First-principles data

| compound | space group | case | method | remark | result |
|---|---|---|---|---|---|
| wurtzite Al0.75Sc0.25N with Zr on 6.25% of the cation sites and compensating vacancies on 2.08% of the cation sites | - | (0001) film at +2% biaxial strain, one quasi-random Al32Sc12Zr3N48 cell | DFT (r2SCAN) | the same calculation in HSE06 missed its lab check | calculated E_g (counting any defect levels) 2.73 eV |
| TiSi | Pnma | Co_Si | DFT (r2SCAN) | it's magnetic in only some functionals | point-defect relaxation volume from a 192-site supercell calculation 0.0 Å^3; nearest defect atom–Si distance 2.31 angstrom; off-center displacement of the Co defect atom 0.09 angstrom; Q_Bader(Co), defect atom -1.32 e; Co defect site moment along the supercell's total magnetic moment 1.05 μ_B |
| InGaZnO4 with an amorphous structure | - | O atom (neighbours Ga at 1.85 Å (which has 4 O), In at 2.05 Å (5 O), Zn at 2.09 Å (5 O); 2.68 Å from the defect) at an O vacancy (charge +2; the missing O was bonded to 1 In, 1 Ga and 1 Zn; nearest metals Ga at 2.3 Å, In at 2.5 Å, Zn at 2.7 Å, Ga at 2.7 Å and Ga at 3.2 Å), broadening of 1 eV, energy axis shifted so the ZnO peak matches experiment | r2SCAN with half a core hole | such values missed their lab check; a learned potential made the glass | O K-edge XANES onset energy at σ = 0.25 Mb 531.19 eV; center of mass of the O K-edge XAS spectrum between 528 and 548 eV 538.80 eV; position of the 1st of 3 absorption peaks at the O K edge 535.1 eV; hν at the 2nd of 3 O K-edge absorption maxima 539.2 eV; O K-edge photoabsorption peak location (no. 3 of 3) 543.3 eV |
| amorphous Al2O3 sandwiched between W(110) electrodes with 6.2 additional O atoms/nm² | - | added Al atom (bonded to 1 O at 1.95 Å and 8 W at 2.65 to 3.18 Å; in the electrode's outer plane) at Al on W's site (in the electrode's outer plane) in a stack | LAK ΔSCF on r2SCAN geometries | atoms' shifts narrowly missed their lab check; one small model of the interface; the stack has a lower, rebuilt form; includes a wider rearrangement of the stack; the oxide's binding energies are probably too high | Al 2p BE (vs. E_F, calibrated to one measured line) 72.79 eV |
| baddeleyite-type HfO2 | - | F_i–C_O, charge 0, spin 1/2, on the O site with 3 Hf at a mean 2.08 Å, about C1 symmetry, nucleus: C with 1 O at 1.44 Å and 3 Hf at 2.21 to 2.53 Å, part of the defect and with the most spin | hybrid DFT (HSE06) | a lower, rearranged state exists | smallest-magnitude principal component of the carbon-13 HFC tensor -1.71 MHz; principal ¹³C hyperfine coupling constant of intermediate magnitude 4.93 MHz; principal ¹³C hyperfine coupling constant of largest magnitude 192 MHz; core polarisation term of the ¹³C isotropic HFCC -72.3 MHz |
| one Cu atom on defect-free freestanding single-layer 1T-SnS2 | - | adsorbed state, relaxed | r2SCAN+rVV10 | - | total spin moment M_tot 1 μ_B |
| (1 0 1)//(-5 -3 1) asymmetric boundary (111°) in MnP-structured NiSi | - | - | DFT-PBEsol | not checked against measurements | grain boundary energy 1.09 J/m2 |
| initially bare Si0.5Ge0.5(100), with buckled dimers (p(2×2)), after adsorbing 4.9 HF per nm² | - | reaction HF(g) → HF(surface, split or whole), simulation cell with a 1.23 nm² cross-section parallel to the surface | r2SCAN+rVV10 | this method missed its lab check on metals; a rebuilt layer, which a real surface needn't reach; one random arrangement of the alloy | mean differential reaction energy over the range from zero to this coverage -2.39 eV; avg. reaction energy, initial coverage 3.3 nm⁻², final coverage as stated -1.69 eV |
| aqueous conversion of [Zn(H2PO2)(H2O)5]⁺ (octahedral, singlet, ligand bound by 1 O) to [Zn(H2PO2)(H2O)4]⁺ (trigonal bipyramidal, singlet, ligand bound by 1 O) | - | balanced by liquid water; ligand, in any protonation state: hypophosphite | PBE0-D3(BJ)/SMD//B3LYP-D4 with no outer waters | not checked against measurements | standard Gibbs energy difference (products − reactants) at 25 °C 5.3 kJ mol⁻¹ |
| amorphous Si3N4 surface with 4.3 NH2 nm⁻² and 4.3 NH nm⁻² | - | reaction NH2* + FC6H4NH2 → C6H5FN* + NH3, 1.16 nm² supercell, gas pressure 10 Pa | transition-state theory on r2SCAN+rVV10 | this method missed its lab check on sticking probabilities; its edge-sharing tetrahedra may be unusually reactive; one patch of a glass that a learned potential made; the adsorbed and transition states count from slightly different forms of the surface; the slab has a lower form; with estimated vibrations | log10 of the site-normalized net reaction rate in s⁻¹ at 150 °C, with competing channels neglected -12.9; log10 of the site-normalized net reaction rate in s⁻¹ at 250 °C, with competing channels neglected -10.8; log10 of the site-normalized net reaction rate in s⁻¹ at 350 °C, with competing channels neglected -9.3; log10 of the site-normalized net reaction rate in s⁻¹ at 450 °C, with competing channels neglected -8.2 |
| clean W(110) surface | - | reaction Hf(OtBu)4 → C16H35HfO4* + H* (by C-H scission; Hf(OtBu)4 = tetrakis(tert-butoxo)hafnium) at a full inhibitor layer of acetylacetone (enol) (bound by Hacac → C5H7O2* + ½ H2; 2.7 per nm²), cell footprint 1.48 nm² | r2SCAN+rVV10 | not checked against measurements | TS energy relative to separated reactants 1.90 eV; barrier height measured from the adsorbed state 2.77 eV; ΔE‡ shift of the TS level by the inhibitor (inhibited − uninhibited, best site on each) 4.80 eV; ΔE_rxn (separated reactants → adsorbed products) 1.58 eV |
| clean Ir(111) surface | - | Co atom (in C5H5Co; bonded to 5 C, and to 3 Ir of the surface) of reacted CoCp(CO)2 (split into C5H5Co (on Ir) and 2 × CO (on Ir)), adsorption density 0.98 nm⁻² | r2SCAN ΔSCF on r2SCAN+rVV10 geometries | not checked against measurements; other products may be lower; less sure for a transition metal in a compound | core-level Co 2p3/2 binding-energy shift (relative to Co bonded to 7 C in gaseous CoCp(CO)2, after adding the adsorbate-free surface's work function) -2.47 eV; initial-state part of the Co 2p3/2 shift (relative to Co bonded to 7 C in gaseous CoCp(CO)2, after adding the adsorbate-free surface's work function) 0.89 eV; final-state (screening) part of the Co 2p3/2 shift (relative to Co bonded to 7 C in gaseous CoCp(CO)2, after adding the adsorbate-free surface's work function) -3.36 eV |